First-principles data

Q: What does r²SCAN on HSE06 geometries give for the point defect W_Si in 3C-silicon carbide (No. 216) (3C, Q = +1, total spin 1/2, approximately D_2d site symmetry)?
A: The sum of C atomic spin populations is 0.13 electrons, the sum of Si atomic spin populations is 0.18 electrons and the sum of W atomic spin populations is 0.69 electrons.